formula	case	functional	remark	E_seg relative to a substitutional site in bulk HfO2 (negative if bound) [eV]
Zr substituting for Hf at the (011) twin boundary in monoclinic HfO2	substituting for Hf 2.3 Å from the boundary plane, charge 0, one solute atom per 1.13 nm²	r2SCAN	not checked against measurements	-0.09